At the rev-vdW-DF2 level, I* on Ir(111) with 7.8 pre-adsorbed Cl* per nm² (1.03 nm² cell) (remark: the layer rearranges into a higher form than its reference, and a lower one may exist; the search may have missed a lower arrangement of the layer) shows a shortest I–Ir bond length between adsorbate and surface of 2.69 Å.